First-principles data

1. Lu4AlGa3C4 (Cm): DFT (r2SCAN) crystallographic density D_x 9.033 g/cc, mean NN distance 2.165 Å, a-axis lattice constant 6.717 Å, lattice parameter b 9.763 Å, c 5.767 Å, angle between the a and c axes of the conventional cell 106.9 degrees
2. Y3Sc2InN6 (C2/m, no. 12), point defect Hf(Y) (site 1 of 2), 1 in 9: hybrid DFT (HSE06) ΔE_sub -0.47 eV